Calculated properties

Crystal, Case, Theory, Remark, Result
low quartz (silica), "O–P complex (Oᵢ–P_Si), most favourable atomic arrangement for each defect charge", HSE06, the supercell may bias an open shell's anisotropy; not checked against measurements, transition level above the valence band top at a hydrostatic volume change of -1.5% (+1/0) 2.782 eV; transition level above the valence band top at a hydrostatic volume change of +1.5% (+1/0) 2.787 eV; transition level above the valence band top at -2% biaxial strain in the (001) plane (+1/0) 2.832 eV; transition level above the valence band top at +2% biaxial strain in the (001) plane (+1/0) 2.754 eV; transition level above the valence band top at -1% strain under uniaxial stress along [100] in the most favourable orientation (+1/0) 2.795 eV; transition level above the valence band top at +1% strain under uniaxial stress along [100] in the most favourable orientation (+1/0) 2.768 eV
bixbyite-structure In₂O₃(111) surface hydroxylated with 3.4 bridge-bonded OH per nm², "reaction O-ZnEt* + H2O → O-Zn(OH)* + C2H6 (co-reactant's ligand exchange; following O-H* + ZnEt2 → O-ZnEt* + C2H6; the grafted Zn is bonded to one O and one OH of the surface), 1.78 nm² surface cell", HSE06-D3(BJ)//r2SCAN+rVV10, not checked against measurements, "adsorption energy before reaction (negative if bound) -1.02 eV; reaction energy (from the separated reactants to the separated products) -0.28 eV; reaction energy (from the separated reactants to the separated products, at the best site found) -0.59 eV; reaction energy (from the separated reactants to the adsorbed products, before desorption) -0.69 eV; desorption energy of the gaseous product 0.41 eV"